formula	case	functional	remark	result
wz-GaN with a cation-site Sc concentration of 50%	unstressed, one Ga24Sc24N48 SQS, uniform polarity inversion across the flat-layer hexagonal state	r2SCAN+rVV10	-	spontaneous polarization (half the charge switched along c) 100.9 μC/cm²; mean travel of the anions relative to the cations 1.027 Å; effective charge of an anion over its travel -3.10 e
Zn-substituted wurtzite Al0.75Sc0.25N, 6.25% on cation sites, with 2.08% of N sites vacant to compensate	unstressed, one Al33Sc12Zn3N47 SQS, uniform polarity inversion across the flat-layer hexagonal state	DFT-LDA	-	spontaneous polarization (half the charge switched along c) 114.1 μC/cm²
wz-Al0.67Sc0.33N with a cation-site Ga concentration of 50%	unstressed, one Ga24Sc16Al8N48 SQS, uniform polarity inversion across the flat-layer hexagonal state	GGA-PBEsol	-	spontaneous polarization (half the charge switched along c) 116.1 μC/cm²
Mg-substituted wurtzite GaN, 6.25% on cation sites, with 2.08% of N sites vacant to compensate	unstressed, one Ga45Mg3N47 SQS, uniform polarity inversion across the flat-layer hexagonal state	r2SCAN+rVV10	-	spontaneous polarization (half the charge switched along c) 129.8 μC/cm²; mean travel of the anions relative to the cations 1.271 Å; effective charge of an anion over its travel -2.99 e
HfO2 in the polar orthorhombic Pca2_1 phase	(101)-oriented film under -3% epitaxial (biaxial) strain, coherent polarization switching through the tetragonal phase	r²SCAN	not checked against measurements; the tetragonal structure is no minimum here, so the path may pass by others	spontaneous polarization (half the charge switched along c) 57.5 μC/cm²
wz-Al0.67Sc0.33N with a cation-site Ga concentration of 16.7%	film orientation (0001), biaxial strain +3%, one Al24Sc16Ga8N48 SQS, switching path: uniform, via layered hexagonal	r²SCAN	-	spontaneous polarization (half the charge switched along c) 92.7 μC/cm²
scandium-doped wurtzite AlN (16.7% of cation sites) with dopants only in alternate basal planes	zero stress, Al40Sc8N48 supercell, homogeneous polarization switching via the layered hexagonal phase	GGA-PBEsol	-	spontaneous polarization (half the charge switched along c) 123.3 μC/cm²
ZrO2 in the polar orthorhombic Pca2_1 phase	+2% biaxially strained (001) film, homogeneous polarization reversal by polar/spacer layer interchange	DFT-LDA	not checked against measurements	spontaneous polarization (half the charge switched along c) 50.3 μC/cm²
wurtzite Ga0.75Sc0.25N with Al on 50% of the cation sites	stress-free, one quasi-random Al24Sc12Ga12N48 cell, uniform polarization reversal through the layered hexagonal structure	r²SCAN	-	spontaneous polarization (half the charge switched along c) 119.0 μC/cm²
wz-AlN:B (8.33 at.% of cations) with B in unbroken [0001] columns	zero stress, Al44B4N48 supercell, homogeneous polarization switching via the layered hexagonal phase	DFT-LDA	-	spontaneous polarization (half the charge switched along c) 139.5 μC/cm²
wz-AlN with a cation-site Sc concentration of 45.8%	unstressed, one Al26Sc22N48 SQS, uniform polarity inversion across the flat-layer hexagonal state	r2SCAN+rVV10	-	spontaneous polarization (half the charge switched along c) 94.1 μC/cm²; mean travel of the anions relative to the cations 0.905 Å; effective charge of an anion over its travel -3.08 e
wz-Al0.67Sc0.33N with a cation-site Ga concentration of 8.33%	film orientation (0001), biaxial strain -3%, one Al28Sc16Ga4N48 SQS, switching path: uniform, via layered hexagonal	GGA-PBEsol	-	spontaneous polarization (half the charge switched along c) 129.0 μC/cm²
wurtzite Al0.75Sc0.25N with Zn on 2.08% of the cation sites and O on 2.08% of the anion sites	stress-free, one quasi-random Al35Sc12ZnN47O cell, uniform polarization reversal through the layered hexagonal structure	r2SCAN+rVV10	-	spontaneous polarization (half the charge switched along c) 117.3 μC/cm²; mean travel of the anions relative to the cations 1.108 Å; effective charge of an anion over its travel -2.97 e
wz-GaN with a cation-site Sc concentration of 33.3%	film orientation (0001), biaxial strain -3%, one Ga32Sc16N48 SQS, switching path: uniform, via layered hexagonal	DFT-LDA	-	spontaneous polarization (half the charge switched along c) 134.2 μC/cm²
wz-AlN with a cation-site Gd concentration of 33.3%	film orientation (0001), biaxial strain +2%, one Al32Gd16N48 SQS, switching path: uniform, via layered hexagonal	r2SCAN+rVV10	-	spontaneous polarization (half the charge switched along c) 97.7 μC/cm²; mean travel of the anions relative to the cations 1.042 Å; effective charge of an anion over its travel -3.04 e
wz-AlN with a cation-site Sc concentration of 50%	film orientation (0001), biaxial strain +1%, one Al24Sc24N48 SQS, switching path: uniform, via layered hexagonal	r²SCAN	-	spontaneous polarization (half the charge switched along c) 74.1 μC/cm²
wz-GaN with a cation-site Y concentration of 8.33%	film orientation (0001), biaxial strain -1%, one Ga44Y4N48 SQS, switching path: uniform, via layered hexagonal	r2SCAN+rVV10	-	spontaneous polarization (half the charge switched along c) 131.6 μC/cm²; mean travel of the anions relative to the cations 1.298 Å; effective charge of an anion over its travel -2.94 e
wz-Ga0.75Sc0.25N with a cation-site Y concentration of 16.7%	unstressed, one Ga28Sc12Y8N48 SQS, uniform polarity inversion across the flat-layer hexagonal state	DFT-LDA	-	spontaneous polarization (half the charge switched along c) 104.2 μC/cm²
wz-AlN with a cation-site B concentration of 4.17%	film orientation (0001), biaxial strain +2%, one Al46B2N48 SQS, switching path: uniform, via layered hexagonal	DFT-LDA	-	spontaneous polarization (half the charge switched along c) 128.1 μC/cm²
wz-ZnO with a cation-site Mg concentration of 33.3%	film orientation (0001), biaxial strain +3%, one Zn32Mg16O48 SQS, switching path: uniform, via layered hexagonal	DFT-LDA	-	spontaneous polarization (half the charge switched along c) 69.4 μC/cm²
wz-AlN with a cation-site Sc concentration of 8.33%	film orientation (0001), biaxial strain +2%, one Al44Sc4N48 SQS, switching path: uniform, via layered hexagonal	r²SCAN	-	spontaneous polarization (half the charge switched along c) 119.2 μC/cm²
polar orthorhombic (Pca21) ZrO2 with Y on 12.5% of the cation sites and compensating vacancies on 3.12% of the O sites, with the dopants filling adjacent cation planes in turn, normal to the polar phase's a axis	stress-free, Zr28Y4O62 cell, uniform polarization reversal through the tetragonal structure	GGA-PBEsol	the polar phase is strongly distorted; includes an atom's hop to another site	spontaneous polarization (half the charge switched along c) 31.5 μC/cm²
wz-ZnO with a cation-site Mg concentration of 25%	unstressed, one Zn36Mg12O48 SQS, uniform polarity inversion across the flat-layer hexagonal state	GGA-PBEsol	-	spontaneous polarization (half the charge switched along c) 83.4 μC/cm²
wz-Al0.83Sc0.17N with a cation-site Y concentration of 2.08%	unstressed, one Al39Sc8YN48 SQS, uniform polarity inversion across the flat-layer hexagonal state	DFT-LDA	-	spontaneous polarization (half the charge switched along c) 123.0 μC/cm²